DFT results

When the gas-phase reaction YCp3(NMe3) → YCp3 + NMe3 is calculated with ωB97M(2)//PBE0-D3(BJ) (remark: not checked against measurements), the bond dissociation energy at 298 K (as an enthalpy) is 62.6 kJ/mol.

We ran transition-state theory on optB88-vdW//r²SCAN+rVV10 on the reaction [C2F3O2]* + MoO2Cl2 → Cl* + [C2F3O2]MoO2Cl* at a full inhibitor layer of CF3COOH (bound by CF3COOH + OH* → C2O2F3* + H2O; 3.6 per nm²) on a-Al<sub>2</sub>O<sub>3</sub> with an OH site density of 7.2 sites/nm² (1.11 nm² supercell, gas pressure 10 Pa) (remark: not checked against measurements; a chelated product may be lower; one patch of a glass that a learned potential made; other bonds change too; the product can fall back, so it assumes a further step that takes 1 s; the slab has a lower form; with estimated vibrations) and found that its log10 of the site-normalized net reaction rate in s⁻¹ at 250 °C, with competing channels neglected is -15.8, its log10 of the site-normalized net reaction rate in s⁻¹ at 400 °C, with competing channels neglected is -15.3 and its log10 of the site-normalized net reaction rate in s⁻¹ at 550 °C, with competing channels neglected is -15.0.

When the gas-phase dissociative electron attachment e⁻ + SiF(NCO) → SiF + NCO⁻ is calculated with CCSD(T)//ωB97X-D3(BJ) (remark: not checked against measurements), the thermodynamic threshold (T = 0 K) is 1.35 eV.

When a Hf atom (in C9H24HfN3; bonded to 3 N, and to 3 O of the surface) of the adsorbed product of the step O-H* + Hf(NEtMe)4 → O-Hf(NEtMe)3* + HNEtMe on hydroxylated (001) surface of monoclinic HfO<sub>2</sub> with 7.6 bridging OH groups per nm² (θ = 0.95 nm⁻²) is calculated with r²SCAN on r²SCAN+rVV10 geometries (remark: the product may have lower forms), the ground-state QTAIM charge of Hf is 2.51 e, the Hf Bader charge (core-hole state, incl. hole charge) is 2.55 e and the number of electrons gained by the adsorbate on core-hole formation from Bader analysis, which overestimates the charge transfer is 0.30.

We ran RPBE on r²SCAN geometries on slip by 1/3[-12-10] on the (10-10) plane in osmium (Os) (space group P6<sub>3</sub>/mmc, hexagonal) (normal strain of −3% across the plane (negative = compressive), σ<sub>⊥</sub> held at the resulting value and its work included) (remark: not checked against measurements) and found that its unstable SFE with out-of-plane relaxation only is 1992 mJ/m².

We ran r²SCAN on the B<sub>i</sub> defect in tantalum nitride (TaN) (space group P-6m2, hexagonal) (most stable site, B takes a site of N and pushes that atom out, B next to 1 N, host N displaced off the lattice sites, B taken from α-rhombohedral B) (remark: not checked against measurements) and found that its solution energy without ZPE correction is 5.55 eV.

We ran r²SCAN on an O vacancy decorated with 2 H near the interface of amorphous SiO<sub>2</sub> on amorphous InGaZnO<sub>4</sub> (model no. 2) (z = 0.5 Å into amorphous SiO<sub>2</sub>, with z = 0 at interface 2) (remark: one site in one model; includes a wider rearrangement of the stack; the passivant doesn't stay bonded at the defect; not checked against measurements) and found that its passivation energy with respect to molecular H<sub>2</sub> for E<sub>F</sub> at midgap of amorphous InGaZnO<sub>4</sub> (exothermic < 0) is -2.01 eV.

When the gas-phase dissociative ionization e⁻ + Ta(NtBu)(NMe2) → Ta(NMe2) + NtBu⁺ (rearranged) + 2 e⁻ is calculated with B2GP-PLYP-D3(BJ)//ωB97X-D3(BJ) (remark: not checked against measurements; spin-contaminated), the thermodynamic threshold (T = 0 K) is 12.29 eV.

When LiPd<sub>2</sub>Sn (space group Fm-3m, cubic) is calculated with TASK (remark: not checked against measurements; the lattice has imaginary phonons at 295 K in one or more functionals), the S<sub>F</sub>, summed over both spins is 37.0 Å⁻², the mean Fermi velocity v<sub>F</sub> is 10.6 ×10⁵ m/s and the g(E<sub>F</sub>), electronic density of states per atom at the Fermi level is 0.342 states/(eV atom).

We ran r²SCAN on silicon (Si) (space group Fd-3m, cubic) (under uniaxial tension along [111], all other stress components relaxed) and found that its ε<sub>trans</sub> (⊥ load, ⊥ [1-10]) at ε<sub>axial</sub> = +1% is -0.2 %, its ε<sub>trans</sub> (⊥ load, ⊥ [1-10]) at ε<sub>axial</sub> = +2.5% is -0.4 %, its ε<sub>trans</sub> (⊥ load, ⊥ [1-10]) at ε<sub>axial</sub> = +5% is -0.7 %, its ε<sub>trans</sub> (⊥ load, ⊥ [1-10]) at ε<sub>axial</sub> = +7.5% is -1.0 %, its ε<sub>trans</sub> (⊥ load, ⊥ [1-10]) at ε<sub>axial</sub> = +10% is -1.2 % and its ε<sub>trans</sub> (⊥ load, ⊥ [1-10]) at ε<sub>axial</sub> = +12.5% is -1.4 %.

We ran r²SCAN on a suspended (110)-oriented film, 1.21 nm in thickness, of nickel monoaluminide (NiAl) (space group Pm-3m, cubic) (6 atomic layers thick, top surface covered by an ordered chlorine overlayer at 8.6 atoms nm⁻², T = 300 K, current ∥ [001]) (remark: not checked against measurements; the adsorbed atoms are so close that they probably repel and overlap) and found that its ballistic-limit G/W (chemical potential shift Δμ = -0.2 eV) is 13.5 G₀/nm, its ballistic-limit G/W (chemical potential shift Δμ = -0.1 eV) is 14.2 G₀/nm, its ballistic-limit G/W (chemical potential shift Δμ = +0.1 eV) is 13.9 G₀/nm and its ballistic-limit G/W (chemical potential shift Δμ = +0.2 eV) is 13.4 G₀/nm.

When a surface Mo atom (bonded to 10 Mo, and to S of the adsorbate; level with the adsorbate-free surface's top heavy atom; one of 2 alike) beside reacted MeSH (split into CH3S (on Mo) and H (on Mo)) on bare Mo(110) surface (θ = 0.89 nm⁻²) is calculated with RPBE ΔSCF on r²SCAN+rVV10 geometries (remark: its lab check passed, but had no case like this; other products may be lower), the Mo 3d5/2 core-electron binding energy (CEBE) from E<sub>F</sub> on a scale anchored to one measured line is 227.71 eV and the Mo 3d5/2 BE shift from the substrate signal is -0.19 eV.